First-principles data

Compound, Symmetry, System, expt., Theory, Remark, Surface formation energy [J/m2]
La3Pd3Ge, "Imm2, orthorhombic", "(010) facet, film 8.6 angstroms in thickness", -, r2SCAN+SOC, doubtful: it includes the strain energy of another functional's geometry, 1.1
Ru3Ir2NiAl2, "P4/mmm, tetragonal", "(110) facet, film 9.6 angstroms in thickness", -, hybrid DFT (HSE06), doubtful: it includes the strain energy of another functional's geometry, 2.8
Zr3Zn4In2, "C2/m, monoclinic", "(110) facet, film 7.9 angstroms in thickness", -, r2SCAN+D3(BJ)-ATM, -, 1.9
HfTi2AlN, Cmcm, "(110) surface, 6.0 Å film", -, SG4, doubtful: it includes the strain energy of another functional's geometry, 2.6
Pd2CuSn4, "R-3m, rhombohedral", "(10-11) facet, film 3.7 angstroms in thickness", -, DFT (PBEsol), -, 0.8
bcc Fe, "Im-3m, cubic", "(110) facet, film 5.9 angstroms in thickness", Fe (Im-3m): mean surface energy 1.95 J/m² (in ultra high vacuum or helium), DFT (LDA), -, 3.3
KAg3Te2, "C2/m, monoclinic", "(110) facet, film 4.3 angstroms in thickness", -, DFT (r2SCAN), -, 0.3
MnGaSn, "I4/mmm, tetragonal", "(001) facet, film 18.3 angstroms in thickness", -, PBEsol+SOC, -, 0.9
IrRh2Pt, P4/mmm, "(110) surface, 9.6 Å film", -, HSEsol+SOC, doubtful: it includes the strain energy of another functional's geometry, 3.0
TaFeGe, "P-62m, hexagonal", "(10-10) facet, film 16.1 angstroms in thickness", -, DFT (r2SCAN), doubtful, 1.7
Hf2GaC, "R-3m, rhombohedral", "(11-20) facet, film 6.5 angstroms in thickness", -, PET-MAD-S 1.6 (machine-learned potential), -, 2.5
CaLaNiCu, "Amm2, orthorhombic", "(110) facet, film 7.1 angstroms in thickness", -, DFT (r2SCAN), -, 0.8
Y3Pd2Al, "P4/mmm, tetragonal", "(110) facet, film 7.3 angstroms in thickness", -, SevenNet-l3i5 (machine-learned potential), -, 0.7
YZr2N3, "I4/mmm, tetragonal", "(001) facet, film 20.9 angstroms in thickness", -, r2SCAN+D3(BJ), -, 2.0
Rh2O3(II), -, "(100) facet, film 3.6 angstroms in thickness", -, DFT (PBEsol), -, 1.5
HfPdCu, "I4mm, tetragonal", "(100) facet, film 8.4 angstroms in thickness", -, HSEsol, doubtful: it includes the strain energy of another functional's geometry, 2.5